Formula, Symmetry, Case, Method, Remark, Result, lab value
β-HgS, F-43m, "(110) surface, 10.4 Å film", r2SCAN, -, ionization potential 5.75 eV, HgS (phase not stated): ionisation energy 5.9 eV (photoelectric threshold)
InGaAlAs3, P3m1, -, PBE, doubtful: the gap is so narrow that the bands may be inverted, electron band mass 0.03 m_0, -
SrTiO3, Amm2, "neutral O-site vacancy (site 2 of 2), simulation box of 30 atoms", PBEsol+U, doubtful, total spin magnetic moment of the cell 0.447 μ_B; maximum local spin moment 0.189 μ_B, -
PbCl2, Fm-3m, "(110) surface, 9.8 Å film", PBEsol, -, average nearest-neighbor distance ⟨dNN⟩ 2.768 Å; slab thickness d between the centres of the outermost atoms 7.545 Å; shortest interatomic distance 2.748 Å, -